First-principles data

Ta4PTe4 (space group Pbam, no. 55) by r²SCAN+rVV10 => ΔH_f -0.56 eV atom⁻¹
ReAlSi (space group Fmm2, no. 42) by r²SCAN => ΔH_f -0.48 eV atom⁻¹